When a phosphorus dopant on a carbon site (P_C) (next to 1 Hf and 3 Si) in HfSiC2 (space group R3m) (1 in 14) is calculated with PBE (remark: doubtful: it includes the strain energy of another functional's geometry), the substitution energy E_sub is -0.93 eV.
We ran r2SCAN+SOC on a bismuth dopant on a magnesium site (Bi_Mg) in MgIn2HfO6 (space group P-3m1) (1 in 4) (remark: doubtful: it includes the strain energy of another functional's geometry) and found that its substitution energy E_sub is 3.66 eV.
We ran PBE on a sulfur dopant on a nitrogen site (S_N) (site 2 of 4) in ordered W0.5Mo0.5N (space group P3m1) (1 in 16) and found that its substitution energy E_sub is 2.18 eV.
We ran PBE on a selenium dopant on a phosphorus site (Se_P) in cubic AlP (1 in 27) and found that its substitution energy E_sub is 0.57 eV.
When a nickel dopant on a titanium site (Ni_Ti) in cubic SrTiO3 (1 in 8) is calculated with PBE (remark: doubtful: it includes the strain energy of another functional's geometry), the substitution energy E_sub is 8.16 eV.
We ran MACE-MPA-0 (machine-learned potential) on Si substituting for N (site 4 of 5) in YSc3InN5 (space group R3m) (1 in 15) and found that its substitution energy E_sub is 4.78 eV.
We ran PBEsol on a nitrogen dopant on an oxygen site (N_O) (site 3 of 3) in TlVO3 (space group Pbcm) (1 in 24) and found that its substitution energy E_sub is 4.79 eV.
When a vanadium dopant on a molybdenum site in ordered W0.5Mo0.5O3 (space group P4cc) (1 in 4) is calculated with PBE, the substitution energy E_sub is 0.86 eV.
When a cadmium dopant on an indium site (Cd_In) (next to 1 Ga, 2 S and 1 Se) in ordered In0.5Ga0.5S0.75Se0.25 (space group Pm) (1 in 8) is calculated with LDA (remark: doubtful: it includes the strain energy of another functional's geometry), the substitution energy E_sub is 2.02 eV.
When a sulfur dopant on a nitrogen site (S_N) (site 3 of 8) in ordered Sn0.5Ge0.5Si2N4 (space group Pm) (1 in 16) is calculated with SCAN (remark: doubtful: it includes the strain energy of another functional's geometry), the substitution energy E_sub is 4.05 eV.
When an antimony dopant on a silicon site (Sb_Si) (next to 1 Co and 3 Ni) in Co2NiSi6 (space group P-3m1) (1 in 24) is calculated with LDA (remark: doubtful: it includes the strain energy of another functional's geometry), the substitution energy E_sub is 2.08 eV.
When an aluminum dopant on a germanium site (Al_Ge) (4-fold site) in spinel Ge3N4 (1 in 12) is calculated with r2SCAN (remark: doubtful: it includes the strain energy of another functional's geometry), the substitution energy E_sub is -1.14 eV.